amorphous Si2N2O with surface densities of 1.7 NH2, 3.4 OH and 3.4 NH per nm², Hf atom (bonded to 4 Br, and to 2 N of the surface) of intact adsorbed HfBr4, coverage 0.85 per nm² by r2SCAN+rVV10 (remark: one small patch, and a learned potential made the glass; the surface is metastable, as it has a lower form) -> shortest Hf-Br bond distance 2.49 Å, longest Hf–Br bond length 2.58 Å, shortest Hf–N bond length to the surface 2.38 Å, d_max(Hf–N) to the surface 2.47 Å, vertical offset Δz from the highest non-H atom of the pre-adsorption surface 1.4 Å